| Formula | Case | Method | Remark | Energy relative to bulk rutile (P42/mnm) and isolated H2O at 0 K [meV per cation] | Excess energy of the underlying bulk polymorph over bulk rutile (P42/mnm) [meV per cation] |
|---|---|---|---|---|---|
| a free-standing (100) film of 8 cation layers cut from anatase (I41/amd) TiO2 | 2×1 cell, with 10 H2O taken up on each face per 72 Å² cell | r2SCAN+rVV10 | not checked against measurements; these methods wrongly put other TiO2 phases below rutile | -286.7 | -4.3 |